At the r²SCAN-D4/SMD//B3LYP-D4 with no outer waters level, the aqueous conversion of [Mn(C2H3N3)2(H2O)4]²⁺ (octahedral, sextet, ligand bound by 2 ring N, protonated at ring N ×2) to [Mn(C2H3N3)2(H2O)3]²⁺ (trigonal bipyramidal, sextet, ligand bound by 2 ring N, protonated at ring N ×2) (balanced by liquid water; ligand, in any protonation state: 1,2,4-triazole) (remark: not checked against measurements) shows a standard Gibbs energy difference (products − reactants) at 25 °C of 17.0 kJ mol⁻¹.
According to r²SCAN+rVV10, ZrCp(NMe2)3 adsorbed on bare rutile SnO2(110) (coverage 0.78 per nm², intact) (remark: not checked against measurements; partly dissociated, with a bond stretched by over 18%; depends on the slab's thickness) has an adsorbate binding energy Eb (more negative = stronger binding) of -3.33 eV.
At the r²SCAN level, an O atom (bonded to 1 In and 2 Ga; 2.32 Å from the defect) at interstitial H (charge -1; as a hydroxyl; nearest metals In at 2.4 Å, Ga at 2.4 Å, In at 2.6 Å, In at 2.6 Å and In at 3.1 Å) in indium gallium oxide (amorphous, 2 In per 1 Ga) (remark: such values missed their lab check; a learned potential made the glass; metals trap two of the electrons, and in HSE06 such forms are almost never as stable as charge +1; includes a lasting rearrangement of the glass) shows a ¹⁷O quadrupole coupling constant (C_Q) of 5.89 MHz and an electric-field-gradient (EFG) asymmetry η of 0.26.
According to rev-vdW-DF2//r²SCAN+rVV10, the reaction Hf* + en(g) → Hf(en)* (en = ethylenediamine) at a top Hf atom (originally bonded to 6 F) on (100) HfF4 (surface unit cell of 1.52 nm²) (remark: not checked against measurements) has a ΔE of ligand uptake of -2.61 eV.